Q: What does PBEsol on rescaled r2SCAN geometries give for a free-standing 1.11 nm thick (0001) film of MoP (molybdenum monophosphide) (#187) (thickness 7 atomic layers, two Mo-terminated surfaces, plus an ordered top-side O adlayer, areal density 5.5 at./nm²) (remark: not checked against measurements)?
A: The adsorption energy per O atom (against ½ O2, negative if bound, without zero-point energy) is -4.40 eV.

Task: estimate the LAK on r2SCAN geometries result for a Zn atom (neighbours O at 1.87, 1.97 and 2.03 Å; H at 1.63 Å; nearest metal Zn at 2.60 Å; 1.63 Å from the defect) at an O vacancy holding one H (charge -1; as H on metal; the missing O was bonded to 2 In and 2 Zn; nearest metals Zn at 2.0 Å, Zn at 2.1 Å, In at 2.1 Å, In at 2.3 Å and In at 3.7 Å) in In-Ga-Zn oxide (amorphous, 5:1:6 metal atomic ratio) (remark: such values missed their lab check; a learned potential made the glass; metals trap two of the electrons, and in HSE06 such forms are almost never as stable as charge +1; includes a lasting rearrangement of the glass).
Answer: quadrupole coupling C_Q of ⁶⁷Zn -19.6 MHz and field-gradient asymmetry η 0.67

Q: What does r2SCAN+rVV10 give for CoCp(CO)2 adsorbed on β-Si3N4(0001) with 6.0 NH2 and 6.0 NH per nm² (not dissociated, surface concentration 0.67E14 cm-2)?
A: The deformation energy of the surface is 0.02 eV, the deformation energy of the adsorbate is 0.00 eV, the interaction energy of the deformed adsorbate and surface is -0.59 eV and the nonlocal dispersion term of the adsorption energy is -0.36 eV.

Task: estimate the scalar-relativistic r2SCAN result for a pair of neutral Na and K atoms in vacuum (spin-polarized (unrestricted), lowest state found).
Answer: net number of unpaired spins (1.6 Å apart) 0.00, net number of unpaired spins (1.8 Å apart) 0.00, net number of unpaired spins (2 Å apart) 0.00, net number of unpaired spins (2.2 Å apart) 0.00, net number of unpaired spins (2.4 Å apart) 0.00 and net number of unpaired spins (2.6 Å apart) 0.00

Q: What does HSE06 on r2SCAN geometries give for a Ga atom (bonded to 4 O at 1.80 to 1.89 Å) in amorphous InGaZnO4 cooled from the melt at 3 K/ps (pristine, quenched model 1) (remark: such values missed their lab check; a learned potential made the glass)?
A: The quadrupole coupling C_Q of ⁷¹Ga is -27.2 MHz.

Task: estimate the ωB97M-V//r2SCAN+rVV10 result for the reaction SnCl4 → SnCl3* + Cl* on amorphous Al2O3 with 7.2 OH/nm² (in-plane cell area 1.11 nm²) (remark: not checked against measurements; one patch of a glass that a learned potential made; other bonds change too; the slab has a lower form).
Answer: reaction energy (from the separated reactants to the adsorbed products) -1.16 eV

Task: estimate the r2SCAN+rVV10 result for one CO2 molecule in phosphosilicate glass with one P to eight Si (modelled as Si32P4O74) (at one cell's bottleneck, in a ring of 7 Si, 1 P and 8 O atoms, centred 2.04 Å from the nearest atom of the undisturbed glass, closest contact C to O 2.48 Å) (remark: the glass is a bond-switching model).
Answer: length of the hop over the barrier 3.6 Å, largest net move of an atom of the glass in the hop over the barrier 0.6 Å, barrier of that single hop from its shallower side (at coarser settings) 0.19 eV and barrier of that single hop from its deeper side (at coarser settings) 1.41 eV

Q: What does r2SCAN+rVV10 give for the reaction O-H* + Ti(OiPr)4 → O-Ti(OiPr)3* + iPrOH (first ligand exchange) on hydroxylated monoclinic HfO2(001) with 7.6×10¹⁴ cm⁻² bridging OH groups (in-plane supercell area 1.06 nm²) (remark: this method missed its lab check on barriers; a lower path may exist; crowded by its periodic images)?
A: The activation barrier (from the adsorbed state) is 0.39 eV, the transition-state energy (relative to the separated reactants) is -2.13 eV and the reverse barrier (from the adsorbed products) is 0.59 eV.

Q: What does PBE0-D3(BJ)//ωB97X-D3(BJ) give for dissociative electron attachment to gas-phase SiCl3(OAc) producing SiCl3⁻ and OAc (remark: not checked against measurements)?
A: The thermochemical threshold energy at 0 K is 1.86 eV.

Task: estimate the transition-state theory on PBEsol result for an isolated Cu adatom on Ti(0001) under 1.5% biaxial tensile strain (remark: not checked against measurements; only a scale, as the barrier is under 3 kT).
Answer: rate per path of hopping in the easiest direction (25 °C) 6.7e+11 s⁻¹, rate per path of hopping in the easiest direction (100 °C) 8.4e+11 s⁻¹, rate per path of hopping in the easiest direction (250 °C) 1.1e+12 s⁻¹ and rate per path of hopping in the easiest direction (400 °C) 1.2e+12 s⁻¹

Q: What does PBEsol ΔSCF on r2SCAN+rVV10 geometries give for a surface O atom (bonded to Si, and to Si of the adsorbate; 0.1 Å below the adsorbate-free surface's top heavy atom) beside the adsorbed product of the step O-H* + SiMe3(NMe2) → O-SiMe3* + HNMe2 on dried amorphous SiO2, with strained, exposed Si and 1.4 free OH per nm² (coverage 0.69 per nm²) (remark: its lab check passed, but had no case like this; one small patch, and a learned potential made the glass; the surface is metastable, as it has a lower form; the product may have lower forms)?
A: The core-level O 1s binding energy (from the vacuum level of the adsorbate-free surface, calibrated to one measured line) is 537.38 eV and the core-level O 1s binding-energy shift (relative to the substrate's own line) is -0.79 eV.

Task: estimate the r2SCAN+rVV10 result for monoclinic HfO2, space group P21/c, with Zr substituted on 25% of the cation sublattice (cell and ions relaxed to zero stress, single Hf24Zr8O64 SQS cell) (remark: not checked against measurements).
Answer: mean optical permittivity 4.66

Task: estimate the LDA result for O-deficient Si-doped monoclinic Hf0.5Zr0.5O2 (P21/c), 6.25% of cations replaced by Si and 3.12% of O sites vacant without charge compensation (cell and ions relaxed to zero stress, single Hf15Zr15Si2O62 SQS cell) (remark: not checked against measurements; the polar phase is strongly distorted).
Answer: energy relative to the polar Pca21 phase -29.8 meV per formula unit

Q: What does r2SCAN+rVV10 give for Al adatom on Al(111), 3% biaxial compression (remark: this method missed its lab check on metal adatoms)?
A: The adsorption energy from the free atom (negative if bound) is -2.594 eV.

Q: What does HSE06 give for a Mo_Ti center in cubic strontium titanium oxide (#221)?
A: The distance from the Mo atom to its nearest neighbour, O (charge -1) is 2.02 Å and the displacement of the Mo atom from the lattice site (charge -1) is 0.00 Å.

Task: estimate the PBE0-D3(BJ)//ωB97X-D3(BJ) result for the reaction MoHCl2(g) → MoCl2(g) + H(g) (remark: not checked against measurements).
Answer: bond dissociation energy at 0 K 2.38 eV